lutetium bismuth oxide (Lu3Bi5O12) (P2_12_12_1) was studied in r2SCAN+U, where its ΔHf equals -2.29 eV/atom.
Within r2SCAN, RuIrGa2 (P4/mmm) is found to have a ΔHf of -0.44 eV/atom.
Within r2SCAN+rVV10, Na7TlCl8 (P4/mmm) is found to have a ΔHf of -1.98 eV/atom.
thulium chromium oxide (Tm2CrO6) (C2/c) was studied in r2SCAN, where its ΔHf equals -3.04 eV/atom.
intermetallic TaZnGaAl (Pmmm) was studied in r2SCAN, where its ΔHf equals -0.16 eV/atom.
ZnBeSiO4 (I-4) was studied in r2SCAN, where its ΔHf equals -2.61 eV/atom.
Cu2BeSiTe4 (Pc) was studied in HSE06, where its ΔHf equals -0.28 eV/atom.
Within r2SCAN+rVV10, GdSc23Te12S24 (Pmm2) is found to have a ΔHf of -1.94 eV/atom.
Within HSEsol, Ti7Sn16TeO48 (Cmmm) is found to have a ΔHf of -2.14 eV/atom.
Within r2SCAN, lead hafnium oxide (PbHf2O5) (P2_1/c) is found to have a ΔHf of -3.13 eV/atom.
Within r2SCAN+rVV10, Sc4Te4Se (C2/m) is found to have a ΔHf of -1.51 eV/atom.
intermetallic Sc5Ni3 (P4/ncc) was studied in r2SCAN, where its ΔHf equals -0.33 eV/atom.